vdW-DF3-opt1 predicts that trigonal Ta2V4C3 (space group P3m1) has a DOS near E_F (about ±0.2 eV) of 0.425 states/eV per atom.
SOGGA predicts that Ta3In (space group P4/mmm) has a bulk modulus B_0 of 175 GPa.
hybrid DFT (HSE06) gives CsNaGe2H6 (space group Pm) a theoretical lowest direct bandgap of 3.080 eV.
DFT (r2SCAN) gives InGa2Al2Sb5 (space group Imm2) (remark: without LO-TO splitting) a top zone-centre optical mode of 314 cm-1.
TASK gives orthorhombic Ca3SnF2 (space group Cmcm) (+1.6% biaxial strain parallel to (001), zero out-of-plane strain) a theoretical lowest direct bandgap of 1.851 eV.
DFT (LDA) predicts that rhombohedral Mg2CdZnS4 (space group R3m) has a hole effective mass (harmonic mean over directions) of 0.921 m0.
DFT (r2SCAN) predicts that tetragonal HfPdZn2 (space group P4/mmm) has a volume of 16.2 Å^3/atom.
hybrid DFT (HSE06) gives anatase titanium(IV) oxide (space group I4_1/amd) (+0.5% axial strain in the [110] direction) a theoretical lowest direct bandgap of 3.968 eV. Measurements on unstrained TiO2 (anatase, I41/amd) find a smallest direct gap of 3.5 eV.
SevenNet-0 (machine-learned potential) gives LaScIn4 (space group P6/mmm) a volume of 25.7 Å^3/atom.
DFT (r2SCAN) gives AlVO4 (space group F-43m) a theoretical band-gap energy of 3.72 eV.
PBEsol+DMFT predicts that orthorhombic Hf2Mo (space group Cmcm) (lattice fixed to that of Ta2Mo) has a largest long-lived d-shell local moment in the paramagnetic state of 0.141 μB, a maximum instantaneous local moment of a d shell of 1.706 μB and a quasiparticle mass enhancement of 1.058.
HSEsol gives monoclinic W5Nb3 (space group Pm) a DOS near E_F (about ±0.2 eV) of 0.699 states/eV per atom.
hybrid DFT (HSE06) predicts that rhombohedral ScGa2Al2N5 (space group R3m) ((0001)-plane biaxial strain: -1%) (remark: without LO-TO splitting) has a top zone-centre optical mode of 825 cm-1.
rev-vdW-DF2 gives monoclinic PNO (space group Cc) a volume of 12.4 Å^3/atom.
DFT (r2SCAN) gives trigonal GeSi2 (space group P3m1) (-2.4% axial strain in the [0001] direction) a cell parameter a of 3.911 Å, a unit cell dimension c of 9.308 Å, a ρ of 3.469 g cm⁻³, a mean nearest-neighbour distance of 2.351 Å, a smallest first-neighbour distance of silicon of 2.319 Å and a longest Si–neighbour distance in the first coordination sphere of 2.385 Å.
rVV10 gives monoclinic Bi2Sb2S2TeSe3 (space group Cm) a hole effective mass (harmonic mean over directions) of 0.338 m0, a shear modulus (VRH average) of 19.95 GPa, a polycrystalline Young's modulus (Hill) of 50.02 GPa, a highest Γ-point phonon frequency of the simulation cell of 218.1 cm-1, a mixing energy relative to BiSbSTe2 and BiSbSSe2 in the Cm structure of -6.136 meV per atom and a ν (Hill average) of 0.254.